Calculated properties

According to r2SCAN+U, Mo2Fe4O9 (No. 2) has a shear modulus of 79 GPa and a Young's modulus E of 209 GPa. According to r2SCAN, FeMnB (No. 63) has a shear modulus of 139 GPa and a Young's modulus E of 330 GPa. At the r2SCAN+rVV10 level, KP3I4 (No. 2) shows a shear modulus of 5 GPa and a Young's modulus E of 12 GPa. At the r2SCAN level, Pd3Te2 (Cmcm) shows a shear modulus of 27 GPa and a Young's modulus E of 76 GPa. At the r2SCAN level, Mn6Ti3Sc3Ge4Si2 (No. 189) shows a shear modulus of 74 GPa and a Young's modulus E of 177 GPa. According to r2SCAN, Zr2CuS4 (No. 227) has a shear modulus of 34 GPa and a Young's modulus E of 91 GPa. According to r2SCAN, BiIn2Na (No. 123) has a shear modulus of 9 GPa and a Young's modulus E of 24 GPa. According to r2SCAN, Al3Fe6Mn (No. 11) has a shear modulus of 67 GPa and a Young's modulus E of 171 GPa. At the r2SCAN level, CrSc3C4 (No. 194) shows a shear modulus of 101 GPa and a Young's modulus E of 253 GPa. According to r2SCAN, BaNdCuO5B (No. 100) has a shear modulus of 63 GPa and a Young's modulus E of 161 GPa. At the PBEsol level, MoW19Si4 (No. 123) shows a shear modulus of 164.8 GPa and a Young's modulus E of 418 GPa. According to r2SCAN+U, BeZnCu3O5 (No. 8) has a shear modulus of 37 GPa and a Young's modulus E of 103 GPa. At the r2SCAN level, PdLi25Te13 (No. 47) shows a shear modulus of 17 GPa and a Young's modulus E of 43 GPa. According to r2SCAN, Li3BP2O8 (C2/c) has a shear modulus of 33 GPa and a Young's modulus E of 85 GPa. According to r2SCAN+rVV10, CmSI (No. 166) has a shear modulus of 11 GPa and a Young's modulus E of 29 GPa. At the r2SCAN level, OsW3C2 (No. 187) shows a shear modulus of 225.2 GPa and a Young's modulus E of 564 GPa. According to r2SCAN+U, CuLuO3 (No. 12) has a shear modulus of 63 GPa and a Young's modulus E of 167 GPa. At the r2SCAN level, MoW (No. 227) shows a shear modulus of 145 GPa and a Young's modulus E of 375 GPa. At the r2SCAN level, Co2MgY (No. 10) shows a shear modulus of 38 GPa and a Young's modulus E of 98 GPa. According to r2SCAN, Al7O2F17 (No. 15) has a shear modulus of 55 GPa and a Young's modulus E of 117 GPa. At the r2SCAN level, FeNb2 (No. 63) shows a shear modulus of 45 GPa and a Young's modulus E of 123 GPa. At the r2SCAN level, Ca3Fe2C2H (No. 119) shows a shear modulus of 36 GPa and a Young's modulus E of 88 GPa. According to r2SCAN+U, orthorhombic FeBiO3 has a shear modulus of 76 GPa and a Young's modulus E of 200 GPa. According to r2SCAN, Th2MnN3 (No. 71) has a shear modulus of 111 GPa and a Young's modulus E of 281 GPa.